DFT results

1. YScRh2Te2 (I-42d): PBEsol's bands and phonons, by Fröhlich's formula dimensionless Fröhlich electron–phonon coupling for the carrier type with the stronger coupling 0.20